Simulation summary

Task: estimate the r2SCAN+rVV10 result for neutral Mo on the Y site (Mo_Y) (site 1 of 2) in Y3MoC3 (space group Cmcm) (28-atom cell, from the pure elements).
Answer: defect formation enthalpy ΔHf 1.5 eV

Q: What does r2SCAN+SOC give for neutral Sn on the Ir site (Sn_Ir) (4-fold site) in BaIr2GaSn (space group P4/nmm) (30-atom cell, from the pure elements) (remark: doubtful: it includes the strain energy of another functional's geometry)?
A: The defect formation enthalpy ΔHf is 1.1 eV.